{"formula": "orthorhombic PuBr3", "sg": "Cmcm", "experiment": "formation enthalpy = -187.2 kcal/mol (298 K)", "xc": "r2SCAN+D3(BJ)", "formation energy [eV/atom]": -2.17}